1. SrRbSbCl6 (space group P312, trigonal): r²SCAN+rVV10 Vzz(Cl) 9.88 ×10²¹ V/m², electric field gradient asymmetry η at the chlorine nucleus 0.28, Cl quadrupolar coupling magnitude 19.5 MHz, highest-frequency Cl NQR line 9.89 MHz
2. Y2CuO4 (yttrium copper oxide) (space group I4/mmm, tetragonal): DFT-r2SCAN dNN(Cu–O) 1.92 Å, dNN(Y–O) 2.24 Å